Simulation summary

HSE06 on r²SCAN geometries run on amorphous In-Ga-Zn-O (In:Ga:Zn = 2:3:1), Ga atom (bonded to 4 O at 1.82 to 1.89 Å) (the higher in coupling of 2 such), pristine structure from quench run 7 (remark: such values missed their lab check; a learned potential made the glass) finished: NQCC C_Q for Ga-71 = 18.1 MHz
DFT-r2SCAN run on a-In-Ga-O (cation ratio In:Ga = 1:1), Ga atom (bonded to 4 O; 3.46 Å from the defect) at an O vacancy holding one H (charge -1; as H on metal; the missing O was bonded to 1 In and 2 Ga; nearest metals Ga at 1.7 Å, In at 2.0 Å, Ga at 3.0 Å, Ga at 3.5 Å and Ga at 3.5 Å) (remark: such values missed their lab check; a learned potential made the glass; it may ionize in a larger cell; metals trap two of the electrons, and in HSE06 such forms are almost never as stable as charge +1; includes a lasting rearrangement of the glass) finished: NQCC C_Q for Ga-71 = -21.2 MHz, electric field gradient asymmetry parameter = 0.79
HSE06 on r²SCAN geometries run on amorphous In-Ga-Zn oxide (In:Ga:Zn = 3:2:1), Ga atom (bonded to 4 O; 2.57 Å from the defect) at interstitial H (charge -1; as a hydroxyl; nearest metals Ga at 2.6 Å, Ga at 2.6 Å, In at 2.6 Å, Ga at 2.6 Å and In at 2.7 Å) (remark: such values missed their lab check; a learned potential made the glass; it may ionize in a larger cell; metals trap two of the electrons, and in HSE06 such forms are almost never as stable as charge +1) finished: NQCC C_Q for Ga-71 = 13.7 MHz
DFT-r2SCAN run on amorphous Ga-Zn oxide (Ga:Zn = 1:1), Ga atom (bonded to 4 O; 3.36 Å from the defect) at an O vacancy (charge +2; the missing O was bonded to 2 Ga and 1 Zn; nearest metals Ga at 1.7 Å, Ga at 2.0 Å, Zn at 2.3 Å, Ga at 2.6 Å and Ga at 2.7 Å) (remark: such values missed their lab check; a learned potential made the glass) finished: NQCC C_Q for Ga-71 = -24.2 MHz, electric field gradient asymmetry parameter = 0.85
LAK on r²SCAN geometries run on a-Ga-Zn-O (cation ratio Ga:Zn = 1:5), Ga atom (bonded to 4 O; 2.79 Å from the defect) at an O vacancy holding two H (charge 0; as two H on metals; the missing O was bonded to 2 Ga and 1 Zn; nearest metals Ga at 1.8 Å, Zn at 2.0 Å, Ga at 2.8 Å, Zn at 3.2 Å and Zn at 3.3 Å) (remark: such values missed their lab check; a learned potential made the glass; includes a lasting rearrangement of the glass) finished: NQCC C_Q for Ga-71 = 21.6 MHz
HSE06 on r²SCAN geometries run on a-InGaZnO4 model prepared by cooling at 270 K/ps, Ga atom (neighbours O at 1.91, 1.93, 2.05, 2.10 and 2.12 Å; H at 1.76 Å; nearest metal Ga at 2.99 Å; 1.76 Å from the defect) at an O vacancy with one H 3.6 Å away (charge -1; as H on metal; the missing O was bonded to 2 In and 1 Ga; the metals nearest to the vacant site are Zn at 1.5 Å, In at 1.9 Å, Zn at 2.1 Å, Zn at 2.6 Å and Ga at 3.0 Å) (remark: such values missed their lab check; a learned potential made the glass; metals trap two of the electrons, and in HSE06 such forms are almost never as stable as charge +1; includes a lasting rearrangement of the glass) finished: NQCC C_Q for Ga-71 = 17.5 MHz, electric field gradient asymmetry parameter = 0.50
LAK on r²SCAN geometries run on a-In-Ga-O (cation ratio In:Ga = 1:2), Ga atom (bonded to 4 O; 3.57 Å from the defect) at an O vacancy holding one H (charge -1; as H on metal; the missing O was bonded to 2 In and 2 Ga; nearest metals In at 1.8 Å, Ga at 2.0 Å, In at 2.1 Å, Ga at 2.5 Å and Ga at 3.7 Å) (remark: such values missed their lab check; a learned potential made the glass; metals trap two of the electrons, and in HSE06 such forms are almost never as stable as charge +1) finished: NQCC C_Q for Ga-71 = -15.7 MHz
DFT-r2SCAN run on amorphous In-Ga-Zn-O (In:Ga:Zn = 1:2:1), Ga atom (bonded to 5 O; to 4 O without the defect; 2.51 Å from the defect) at interstitial H (charge +1; as a hydroxyl; nearest metals Ga at 2.5 Å, Ga at 2.5 Å, Zn at 2.9 Å, In at 3.0 Å and In at 3.9 Å) (remark: such values missed their lab check; a learned potential made the glass; the sign means little, as η is near 1) finished: NQCC C_Q for Ga-71 = 20.4 MHz, electric field gradient asymmetry parameter = 0.99
HSE06 on r²SCAN geometries run on a-In-Ga-O (cation ratio In:Ga = 2:1), Ga atom (with a share of the trapped electrons; neighbours O at 1.83, 1.86 and 1.91 Å; nearest metal In at 2.64 Å; 3.37 Å from the defect) at interstitial H (charge -1; as a hydroxyl; nearest metals In at 2.6 Å, In at 2.8 Å, In at 2.8 Å, In at 2.8 Å and Ga at 2.8 Å) (remark: such values missed their lab check; a learned potential made the glass; metals trap two of the electrons, and in HSE06 such forms are almost never as stable as charge +1; includes a lasting rearrangement of the glass; the sign means little, as η is near 1) finished: NQCC C_Q for Ga-71 = 16.6 MHz, electric field gradient asymmetry parameter = 0.92
HSE06 on r²SCAN geometries run on a-Ga-Zn-O (cation ratio Ga:Zn = 5:1), Ga atom (bonded to 4 O at 1.81 to 1.88 Å) (the 2nd highest in coupling of 4 such), pristine structure from quench run 6 (remark: such values missed their lab check; a learned potential made the glass) finished: NQCC C_Q for Ga-71 = 14.9 MHz
DFT-r2SCAN run on a-Ga-Zn-O (cation ratio Ga:Zn = 2:1), Ga atom (bonded to 4 O at 1.82 to 1.91 Å), pristine structure from quench run 7 (remark: such values missed their lab check; a learned potential made the glass) finished: NQCC C_Q for Ga-71 = 19.9 MHz, electric field gradient asymmetry parameter = 0.06
HSE06 on r²SCAN geometries run on amorphous In-Ga-Zn oxide (In:Ga:Zn = 1:4:1), Ga atom (bonded to 4 O; 3.82 Å from the defect) at interstitial H (charge -1; as H on metal; nearest metals Ga at 1.6 Å, Zn at 1.8 Å, Ga at 2.8 Å, Ga at 2.9 Å and Ga at 3.0 Å) (remark: such values missed their lab check; a learned potential made the glass; usually not the lowest form at this charge) finished: NQCC C_Q for Ga-71 = 19.2 MHz
DFT-r2SCAN run on a-In-Ga-O (cation ratio In:Ga = 1:5), Ga atom (bonded to 4 O at 1.82 to 1.87 Å), pristine structure from quench run 7 (remark: such values missed their lab check; a learned potential made the glass) finished: NQCC C_Q for Ga-71 = -14.7 MHz, electric field gradient asymmetry parameter = 0.80
DFT-r2SCAN run on amorphous In-Ga-Zn-O (In:Ga:Zn = 2:1:3), Ga atom (bonded to 4 O at 1.82 to 1.92 Å), pristine structure from quench run 7 (remark: such values missed their lab check; a learned potential made the glass) finished: NQCC C_Q for Ga-71 = 21.0 MHz, electric field gradient asymmetry parameter = 0.61
HSE06 on r²SCAN geometries run on a-In-Ga-O (cation ratio In:Ga = 3:1), Ga atom (bonded to 5 O at 1.88 to 1.99 Å), pristine structure from quench run 8 (remark: such values missed their lab check; a learned potential made the glass; the sign means little, as η is near 1) finished: NQCC C_Q for Ga-71 = 14.5 MHz
DFT-r2SCAN run on amorphous In-Ga-Zn-O (In:Ga:Zn = 1:3:6), Ga atom (bonded to 4 O at 1.80 to 1.88 Å), pristine structure from quench run 7 (remark: such values missed their lab check; a learned potential made the glass) finished: NQCC C_Q for Ga-71 = -14.5 MHz, electric field gradient asymmetry parameter = 0.08